DFT results

| Compound | Space group | Method | B0 [GPa] |
|---|---|---|---|
| cubic ordered Si0.875Ge0.125 | P-43m | GFN1-xTB (tight binding) | 82 |